DFT results

## ordered LaPtSb0.75As0.25 (space group Imm2)
DFT-r2SCAN results
density: 9.905 g/cm³
mean distance to the nearest neighbour: 2.808 Å
lattice constant a: 4.522 Å
lattice constant b: 16.70 Å
lattice constant c: 7.887 Å
mean distance from As to its 3 nearest neighbours: 2.550 Å

## ordered SnSe0.25S0.75 (space group Cm)
r2SCAN+rVV10 results
density: 5.404 g/cm³
mean distance to the nearest neighbour: 2.652 Å
lattice constant a: 8.674 Å
lattice constant b: 8.087 Å
lattice constant c: 6.193 Å
β of the conventional cell: 113.1 °